Calculated properties

| compound | space group | theory | remark | result |
|---|---|---|---|---|
| BiInSe2 | C2/m | r2SCAN+rVV10 | has imaginary modes | most imaginary phonon frequency -17 cm-1 |
| La5AgPb3 | P63/mcm | DFT (r2SCAN) | has imaginary modes | most imaginary phonon frequency -30 cm-1; highest phonon frequency 117 cm-1 |
| AgPdRhF6 | P42nm | DFT (r2SCAN) | has imaginary modes | most imaginary phonon frequency -40 cm-1; highest phonon frequency 507 cm-1 |
| BiTa3O9 | P21/m | DFT (r2SCAN) | has imaginary modes | most imaginary phonon frequency -64 cm-1; highest phonon frequency 961 cm-1 |
| AgAlTeS | I212121 | r2SCAN+rVV10 | has imaginary modes | most imaginary phonon frequency -12 cm-1; highest phonon frequency 455 cm-1; highest longitudinal phonon frequency at gamma 455 cm-1 |
| Cs3Bi(PO4)2 | P-3m1 | DFT (r2SCAN) | has imaginary modes | most imaginary phonon frequency -33 cm-1; highest phonon frequency 1116 cm-1; highest longitudinal phonon frequency at gamma 1116 cm-1 |
| PbTiO3 | R-3c | DFT (r2SCAN) | has imaginary modes | most imaginary phonon frequency -171 cm-1; highest phonon frequency 800 cm-1 |
| Sc3CSb | Pm-3m | DFT (r2SCAN) | has imaginary modes | most imaginary phonon frequency -47 cm-1; highest phonon frequency 542 cm-1 |
| Eu2Si5N8 | Pmn21 | DFT (r2SCAN) | has imaginary modes | most imaginary phonon frequency -19 cm-1; highest phonon frequency 1156 cm-1; highest longitudinal phonon frequency at gamma 1156 cm-1 |
| Sr4GeS5 | I4 | r2SCAN+rVV10 | has imaginary modes | most imaginary phonon frequency -44 cm-1; highest phonon frequency 319 cm-1; highest longitudinal phonon frequency at gamma 319 cm-1 |
| Sr2CrNbO6 | Fm-3m | r2SCAN+U | has imaginary modes | most imaginary phonon frequency -89 cm-1; highest phonon frequency 852 cm-1 |
| CrTi2F9 | C2 | r2SCAN+U | has imaginary modes | most imaginary phonon frequency -51 cm-1; highest phonon frequency 705 cm-1; highest longitudinal phonon frequency at gamma 705 cm-1 |
| Na2Sn(OH)6 | R-3 | r2SCAN+rVV10 | has imaginary modes | most imaginary phonon frequency -70 cm-1; highest phonon frequency 3773 cm-1; highest longitudinal phonon frequency at gamma 3773 cm-1 |
| huntite-type GdFe3(BO3)4 | - | r2SCAN+U | has imaginary modes | most imaginary phonon frequency -26 cm-1; highest phonon frequency 1409 cm-1; highest longitudinal phonon frequency at gamma 1398 cm-1 |
| Ag2IrF6 | C2/m | DFT (r2SCAN) | has imaginary modes | most imaginary phonon frequency -595 cm-1 |
| Bi6NbO12 | R-3 | DFT (r2SCAN) | has imaginary modes | most imaginary phonon frequency -27 cm-1 |